At the DD-r²SCANH with spin-orbit coupling level, Y$_6$PoO$_{12}$ (R-3, No. 148) shows an excess of the least direct gap over the band gap by DD-r2SCANH of 0.14 eV.
At the r2SCAN meta-GGA level, MgPd$_2$In$_2$ (P-3m1, No. 164) shows a width of the hyperbolic range of photon energy of 0.00 eV, a chroma C* of 10, a lightness L* of 71, a redness a* of 0.00, a yellowness b* of -10 and a least plasma energy over polarisations of 6.50 eV.
At the r2SCAN meta-GGA level, MnNiSn (F-43m, No. 216) shows a largest atomic moment of 3.83 μB, a magnetisation of 0.85 T, a size of the spin polarisation at Fermi level of 17 % and a lead of parallel spins over the best other order of 86 meV per magnetic atom.
At the at 0 K, r²SCAN+rVV10 level, RhAsS (P2$_1$3, No. 198) shows a largest clamped Pockels coefficient r of 0.29 pm/V, a largest clamped n³r of 19.5 pm/V and a clamped n³r over the permittivity along the field in the best direction of 0.98 pm/V.
According to r2SCAN meta-GGA, ZrFe$_3$Ge$_2$ (P2$_1$/m, No. 11) has a largest atomic moment of 2.93 μB, a magnetisation of 1.02 T, a size of the spin polarisation at Fermi level of 14 % and a lead of parallel spins over the best other order of 11 meV per magnetic atom.
In the lab, SrTiO3 (Pm-3m) shows a density of 5.13 g/cm³ (synthetic). At the r2SCAN meta-GGA level, cubic strontium titanium trioxide (Pm-3m, No. 221) shows a density of 5.11 g/cm³, an energy above competing phases of -46 meV/atom and a cohesive energy of 6.44 eV/atom.
According to HSE06, with r²SCAN's spin-orbit correction, InSbSe (Pm, No. 6) has a computed band gap in the photodiode of 1.31 eV.
In experiments on GaTe (C2/m), the formation enthalpy is -78.8 kJ/mol, or -0.40835 eV/atom (298 K, calorimetry). According to r2SCAN meta-GGA, epsilon-gallium monotelluride has an energy of formation of -0.4 eV per atom.
At the r²SCANh level, ZnTiN2 (Pna21) shows an energy of formation of -1.1 eV per atom.
At the r²SCAN+rVV10 level, Ba$_8$CuIn$_2$ (C2/m, No. 12) shows a largest atomic moment of 0.06 μB, a magnetisation of 0.00 T and a size of the spin polarisation at Fermi level of 0.00 %.
According to r2SCAN meta-GGA, Cu$_2$InGaS$_4$ (I-4, No. 82) has a volume of 20 Å³ per atom.
At the derived from Eliashberg theory (on r²SCAN's linear response, with PBEsol's spin-orbit correction) level, A15 V$_3$Ir shows a depairing current density without defects of 0.00 MA/cm².
At the r2SCAN meta-GGA level, Zn$_2$SiTe$_4$ (Pnma, No. 62) (temperature: 300, grain: 20) shows a lattice thermal conductivity in its best direction at 300 K by the Boltzmann equation in r2SCAN of 1.90 W/(m K), a mean lattice thermal conductivity with one isotope of each element at 300 K by the Boltzmann equation in r2SCAN of 1.72 W/(m K), a share of the heat-carrying phonons' scattering that is by four-phonon collisions at 300 K by the Boltzmann equation in r2SCAN of 9.7 %, a free path beyond which half of the heat is carried at 300 K by the Boltzmann equation in r2SCAN of 52.6 nm, a lattice thermal conductivity along a at 300 K by the Boltzmann equation in r2SCAN of 1.41 W/(m K) and a lattice thermal conductivity along b at 300 K by the Boltzmann equation in r2SCAN of 1.74 W/(m K).
According to r2SCAN meta-GGA, Y$_3$SbSe$_2$ (Immm, No. 71) has a density of 5.83 g/cm³, an energy above competing phases of 7 meV/atom, a cohesive energy of 5.14 eV/atom and a states at Fermi level of 0.42 per eV per atom.
At the r²SCAN+rVV10 level, Sr$_2$Y$_3$Te$_6$ (C2/m, No. 12) shows an energy of formation of -1.8 eV per atom.
According to r2SCAN meta-GGA, KP$_5$ (Pnma, No. 62) has a density of 2.34 g/cm³ and a cohesive energy of 3.24 eV/atom.
In the lab, RuSbTe (P21/c) shows a band gap of 0.5 eV. At the HSE06 hybrid DFT level, arsenopyrite-type RuSbTe (P21/c) shows a computed least direct gap of 1.57 eV and a computed band gap with spin-orbit coupling of 1.43 eV.
According to r2SCAN meta-GGA, a (111)-oriented FeRh$_3$Al$_4$ surface (P4/mmm, No. 123) has a surface energy of 2.3 J/m².
At the r2SCAN meta-GGA level, Ca$_2$Pt$_7$HgP$_3$ (I-4m2, No. 119) shows a volume of 17 Å³ per atom.
According to r2SCAN meta-GGA, the (100) surface of Mn (elemental manganese) (Im-3m, No. 229) has a surface energy of 1.7 J/m².
According to r2SCAN meta-GGA, Ag2ZnGa (Fm-3m) has an energy of formation of 0.0 eV per atom.
At the DD-r²SCANH with spin-orbit coupling level, CuIn$_3$P$_2$S$_2$ (P-4m2, No. 115) shows an excess of the least direct gap over the band gap by DD-r2SCANH of 0.00 eV.
According to AMSET without the carriers' screening of phonons (r²SCAN's bands fitted to HSE06's, with spin-orbit coupling), Mg$_2$CdZn$_2$Te$_5$ (C2, No. 5) (temperature: 900, bands: hse06, carriers: holes, doping: 19) has a Seebeck coefficient with 10¹⁹ holes per cm³ at 900 K by AMSET of 446 μV/K, a peak power factor with holes at 900 K by AMSET of 11.9 μW/(cm K²), a peak power factor with holes at 900 K by AMSET along the best axis of 12.4 μW/(cm K²), a ratio of the best axis's peak power factor with holes at 900 K by AMSET to the worst axis's at that doping of 1.1 and a peak figure of merit with holes at 900 K for an assumed lattice of 0.73.
According to AMSET without the carriers' screening of phonons (r²SCAN's bands fitted to HSE06's, with spin-orbit coupling), Mg$_2$TeSe (R3m, No. 160) has a mobility of electrons at 600 K by AMSET of 63 cm²/(V s), a peak power factor with electrons at 600 K by AMSET of 3.3 μW/(cm K²), a Seebeck coefficient with 10¹⁹ electrons per cm³ at 600 K by AMSET of -198 μV/K, a peak figure of merit with electrons at 600 K for an assumed lattice of 0.17, a mobility of electrons at 600 K by AMSET along the second-best axis of 63 cm²/(V s) and a rate at which polar phonons scatter electrons in the pure crystal at 600 K of 119.7 per ps.
At the r2SCAN meta-GGA level, a (112)-oriented Pr$_3$In$_2$Sn$_3$ surface (Cmcm, No. 63) shows a work function of 4.0 eV.
At the AMSET without the carriers' screening of phonons (r²SCAN's bands fitted to HSE06's, with spin-orbit coupling) level, K$_2$GeSe$_3$ (P-1, No. 2) shows a mobility of electrons at 900 K by AMSET of 1 cm²/(V s), a peak power factor with electrons at 900 K by AMSET of 1.2 μW/(cm K²), a Seebeck coefficient with 10¹⁹ electrons per cm³ at 900 K by AMSET of -483 μV/K, a peak figure of merit with electrons at 900 K for an assumed lattice of 0.10, a mobility of electrons at 900 K by AMSET along the second-best axis of 1 cm²/(V s) and a rate at which polar phonons scatter electrons in the pure crystal at 900 K of 1109.6 per ps.
According to r²SCAN+U, Ca14CuHgO16 (Pmmm) has a bulk modulus of 115 GPa.
According to r2SCAN meta-GGA, HgZn$_2$Se$_3$ (Cc, No. 9) has a density of 6.35 g/cm³, an energy above competing phases of 11 meV/atom and a cohesive energy of 2.48 eV/atom.
At the r²SCAN+DMFT at 600 K with J = 0.58 eV and a fixed double counting level, Mn$_6$RuRh (P4/mmm, No. 123) (j: 0.58, double counting: fixed, bands: r2scan, kelvin: 600) shows a resistivity's change with a tenth of the assumed scattering rate of 27 % and a paramagnet's electronic thermal conductivity at 600 K by DMFT of 31.3 W/(m K).
At the Boltzmann equation in PET-MAD, on a structure that the potential relaxed and DFT didn't level, Sc$_6$WO$_{12}$ (R-3, No. 148) (temperature: 300) shows a mean lattice thermal conductivity at 300 K by the Boltzmann equation in a learned potential of 5.23 W/(m K), a lattice thermal conductivity in its best direction at 300 K by the Boltzmann equation in a learned potential of 6.70 W/(m K), a lattice thermal conductivity in its worst direction at 300 K by the Boltzmann equation in a learned potential of 4.49 W/(m K), a ratio of the best direction's lattice thermal conductivity to the worst's at 300 K by the Boltzmann equation in a learned potential of 1.49, a mean lattice thermal conductivity with one isotope of each element at 300 K by the Boltzmann equation in a learned potential of 5.23 W/(m K) and a mean width of the phonons, as a share of their frequency, at 300 K by the Boltzmann equation in a learned potential of 2.69 %.
At the Boltzmann equation in r²SCAN level, Ca4BiI5 (C2/m) shows a share of the lattice thermal conductivity that is tunnelling between modes at 300 K by the Boltzmann equation in r2SCAN of 10.66 %, a ratio of the lattice thermal conductivity in r2SCAN at 300 K in the best direction to that in the worst of 2.96, a lattice thermal conductivity in r2SCAN at 300 K in the worst direction of 0.54 W/(m K), a mean width of the phonons, as a share of their frequency, in r2SCAN at 300 K of 3.7 % and a mean lattice thermal conductivity at 300 K by the Boltzmann equation in r2SCAN of 0.99 W/(m K).
At the r2SCAN meta-GGA level, SrZn (Cmcm, No. 63) shows a volume of 31 Å³ per atom.